Computed values

Crystal & Case & Functional & Remark & Initial-state contribution to the In 1s binding energy shift from the average over In atoms in the defect-free film [eV] & In 1s binding energy shift without final-state effects, relative to the same atom in the absence of the defect [eV] \\
\hline
InGaZnO$_{4}$ (amorphous, quench rate = 3 K/ps) & In atom (bonded to 4 O and 1 H; to 5 O without the defect; 2.05 Å from the defect) at an O vacancy holding one H (charge +1; as H on metal; the missing O was bonded to 2 In and 1 Zn; nearest metals Zn at 1.8 Å, In at 2.1 Å, In at 2.1 Å, Ga at 3.3 Å and Zn at 3.5 Å) & r²SCAN & not checked against measurements; a learned potential made the glass; without the cell's charged background, about 0.2 eV higher per unit of positive charge; with the core hole its sign may differ & 0.80 & 0.81 \\